Simulation summary

* Mg₂Cd₃S₅ (space group R3m): DFT-HSE06 calculated min. direct gap 2.66 eV